DFT results

## Ag<sub>2</sub>CaO<sub>2</sub> (#15)
GGA-PBE results
remark: doubtful
directional harmonic mean hole mass ⟨1/m<sub>h</sub>*⟩⁻¹: 1.626 m0

## MgGeO<sub>2</sub> (#12)
vdW-DF-cx results
directional harmonic mean hole mass ⟨1/m<sub>h</sub>*⟩⁻¹: 1.454 m0

## InGa<sub>3</sub>Se<sub>4</sub> (#8), +1.6% equibiaxial strain in (100), other strain components zero
GLLB-SC results
directional harmonic mean hole mass ⟨1/m<sub>h</sub>*⟩⁻¹: 0.275 m0

## In2S3, sheet
PBE+D4 results
directional harmonic mean hole mass ⟨1/m<sub>h</sub>*⟩⁻¹: 0.525 m0

## Cu<sub>2</sub>Se (#224)
GGA-PBE results
remark: doubtful
directional harmonic mean hole mass ⟨1/m<sub>h</sub>*⟩⁻¹: 0.704 m0
experiment: Cu2Se (phase not stated): hole mass = 0.5 m_e (300 K, approximate)

## AlB<sub>7</sub>N<sub>8</sub> (#25)
PBE+D3(BJ) results
remark: doubtful
directional harmonic mean hole mass ⟨1/m<sub>h</sub>*⟩⁻¹: 1.245 m0

## Ge3Si3N8 (C2)
PBE+D3(BJ) results
remark: doubtful
directional harmonic mean hole mass ⟨1/m<sub>h</sub>*⟩⁻¹: 1.374 m0

## Ge<sub>5</sub>HfN<sub>8</sub> (#6)
GGA-PBE results
remark: doubtful
directional harmonic mean hole mass ⟨1/m<sub>h</sub>*⟩⁻¹: 1.505 m0

## CuCrOS (#6)
GGA-PBE results
remark: doubtful
directional harmonic mean hole mass ⟨1/m<sub>h</sub>*⟩⁻¹: 1.790 m0

## Sr<sub>2</sub>ZrTiO<sub>6</sub> (#87)
GGA-PBEsol results
directional harmonic mean hole mass ⟨1/m<sub>h</sub>*⟩⁻¹: 2.091 m0

## InGa<sub>2</sub>Al<sub>2</sub>P<sub>5</sub> (#44)
GGA-PBE results
directional harmonic mean hole mass ⟨1/m<sub>h</sub>*⟩⁻¹: 0.409 m0

## defect chalcopyrite CdAl2S4 (I-4), at 2 GPa
GGA-PBE results
remark: doubtful
directional harmonic mean hole mass ⟨1/m<sub>h</sub>*⟩⁻¹: 2.059 m0

## ScAl2InO6 (R3)
rSCAN results
remark: doubtful
directional harmonic mean hole mass ⟨1/m<sub>h</sub>*⟩⁻¹: 4.197 m0

## HfGe<sub>2</sub>SiO<sub>8</sub> (#47), +0.5% [001] uniaxial strain
GGA-PBEsol results
directional harmonic mean hole mass ⟨1/m<sub>h</sub>*⟩⁻¹: 1.776 m0
strain energy per atom: 0.283 meV atom⁻¹
σ (uniaxial, tension positive): 2.342 GPa

## Al2AsSb (R3m)
GGA-PBE results
directional harmonic mean hole mass ⟨1/m<sub>h</sub>*⟩⁻¹: 0.198 m0

## InI<sub>3</sub>, 2D sheet
r²SCAN results
directional harmonic mean hole mass ⟨1/m<sub>h</sub>*⟩⁻¹: 0.663 m0

## MgCu<sub>2</sub>SiSe<sub>4</sub> (#31), -3% [100] uniaxial strain
r²SCAN results
directional harmonic mean hole mass ⟨1/m<sub>h</sub>*⟩⁻¹: 0.542 m0
strain energy per atom: 4.589 meV atom⁻¹
σ (uniaxial, tension positive): -2.174 GPa

## NaLiC<sub>2</sub> (#44), biaxial ε<sub>∥</sub> = +3%, (010) plane
PW91 results
remark: doubtful
directional harmonic mean hole mass ⟨1/m<sub>h</sub>*⟩⁻¹: 2.086 m0

## Sr<sub>2</sub>TiSnO<sub>6</sub> (#83), cell parameters taken from Sr<sub>2</sub>HfSnO<sub>6</sub>
PW91 results
directional harmonic mean hole mass ⟨1/m<sub>h</sub>*⟩⁻¹: 1.171 m0

## ZrTi<sub>5</sub>N<sub>4</sub>O<sub>6</sub> (#8)
GGA-PBE results
directional harmonic mean hole mass ⟨1/m<sub>h</sub>*⟩⁻¹: 0.885 m0

## NaLiTa2O6 (R3)
GGA-PBE results
remark: doubtful
directional harmonic mean hole mass ⟨1/m<sub>h</sub>*⟩⁻¹: 2.241 m0

## Cs<sub>2</sub>Ga<sub>2</sub>SO<sub>3</sub> (#166)
GGA-PBE results
remark: doubtful
directional harmonic mean hole mass ⟨1/m<sub>h</sub>*⟩⁻¹: 2.330 m0

## 1T-SnSSe
r2SCAN+rVV10 results
remark: doubtful
directional harmonic mean hole mass ⟨1/m<sub>h</sub>*⟩⁻¹: 0.669 m0

## Rb2ScAgBr6 (Fm-3m), +1.5% biaxial strain in the (111) plane
GGA-PBE results
remark: doubtful
directional harmonic mean hole mass ⟨1/m<sub>h</sub>*⟩⁻¹: 0.699 m0